Computed values

compound, system, theory, remark, result
amorphous InGaZnO4 quenched at 3 K/ps, "O atom (bonded to 2 In and 1 Zn; 2.55 Å from the defect) at an O vacancy holding one H (charge -1; as H on metal; the missing O was bonded to 2 In, 1 Ga and 1 Zn; nearest metals Zn at 1.7 Å, Ga at 1.7 Å, In at 2.0 Å, In at 2.3 Å and Zn at 3.2 Å)", HSE06 on r2SCAN geometries, "such values missed their lab check; a learned potential made the glass; it may ionize in a larger cell; metals trap two of the electrons, and in HSE06 such forms are almost never as stable as charge +1", C_Q(¹⁷O) 5.33 MHz
α-cristobalite SiO2(101) with 4.9 single silanols per nm², "N atom (in C7H13HfN2; bonded to 2 C and Hf; accepting an H bond from O) of the adsorbed product of the step O-Hf(C5H5)(NMe2)2* + NH3 → O-Hf(C5H5)(NH2)(NMe2)* + HNMe2 (earlier: HfCp(NMe2)3 binds at O-H and loses NMe2 as HNMe2), coverage 0.61 per nm²", r2SCAN ΔSCF on r2SCAN+rVV10 geometries, not checked against measurements; the product may have lower forms, binding-energy shift of the N 1s photoelectron line from that of N with 2 C and one Hf as bonded neighbours in the gaseous HfCp(NMe2)3 precursor 0.56 eV; initial-state contribution to the N 1s core-level shift relative to N bonded to 2 C and Hf in gas-phase HfCp(NMe2)3 1.10 eV; final-state contribution to the N 1s core-level shift relative to N bonded to 2 C and Hf in gas-phase HfCp(NMe2)3 -0.54 eV